- LiC (011)/AgAlS2 (101) heterojunction: r2SCAN+rVV10 with HSE06 band edges valence band offset of the film with respect to the substrate -1.25 eV, conduction band offset of the film with respect to the substrate 0.206 eV
- Pr2O2S (01-11)/Si (100) heterojunction, lattice match 3: r2SCAN+rVV10 with HSE06 band edges (remark: 4f levels left out) valence band offset of the film with respect to the substrate -2.18 eV, conduction band offset of the film with respect to the substrate 0.581 eV
- CaF2 (110)/AgGaS2 (110) heterojunction: r2SCAN+rVV10 with HSE06 band edges valence band offset of the film with respect to the substrate -4.19 eV, conduction band offset of the film with respect to the substrate 3.04 eV
- TiS3 (001)/tetragonal BaTiO3 (110) heterojunction: r2SCAN+rVV10 with HSE06 band edges valence band offset of the film with respect to the substrate 1.01 eV, conduction band offset of the film with respect to the substrate -1.19 eV
- I41/amd ZrSiO4(110) on Pmn21 Te2SO7(010): r2SCAN+rVV10 with HSE06 band edges valence band offset of the film with respect to the substrate 0.927 eV, conduction band offset of the film with respect to the substrate 2.59 eV
- LiNbO3 (11-20)/MgAs4 (103) heterojunction: r2SCAN+rVV10 with HSE06 band edges valence band offset of the film with respect to the substrate -3.80 eV, conduction band offset of the film with respect to the substrate -0.164 eV
- Pa-3 RuTe2(100) on Fm-3m BaSe(100): r2SCAN+rVV10 with HSE06 band edges valence band offset of the film with respect to the substrate -0.0162 eV, conduction band offset of the film with respect to the substrate -1.98 eV
- K2SO4 (010)/BaSnO3 (110) heterojunction: r2SCAN+rVV10 with HSE06 band edges valence band offset of the film with respect to the substrate -0.803 eV, conduction band offset of the film with respect to the substrate 4.19 eV
- Pmc21 InGaN2(010) [wurtzite (10-10)] on P42/mnm TiO2(100): r2SCAN+rVV10 with HSE06 band edges valence band offset of the film with respect to the substrate 1.39 eV, conduction band offset of the film with respect to the substrate -0.386 eV
- MgH2 (100)/Si (110) heterojunction, lattice match 2: r2SCAN+rVV10 with HSE06 band edges valence band offset of the film with respect to the substrate -2.92 eV, conduction band offset of the film with respect to the substrate 0.847 eV
- Pnma SrZnO2(001) on R-3m KDyS2(0001): r2SCAN+rVV10 with HSE06 band edges (remark: 4f levels left out) valence band offset of the film with respect to the substrate -3.11 eV, conduction band offset of the film with respect to the substrate -2.42 eV
- Xe (100)/Cu2O (111) heterojunction, lattice match 3: r2SCAN+rVV10 with HSE06 band edges valence band offset of the film with respect to the substrate -3.20 eV, conduction band offset of the film with respect to the substrate 1.82 eV